First-principles data

dissociative electron attachment to gas-phase SnH(NH2)3 yielding Sn(NH2)3⁻ + H by CCSD(T)//ωB97X-D3(BJ) (remark: not checked against measurements) -> Eth (thermochemical, 0 K) 0.95 eV
SiH2OC(CH3)(CHC(CH3)(O)) adsorbed on Co/Si-terminated CoSi(100) by RPBE//rev-vdW-DF2 (remark: the same calculation in rev-vdW-DF2 missed its lab check) -> reaction energy of formation from gaseous CH4, H2O, SiH4 and H2 4.91 eV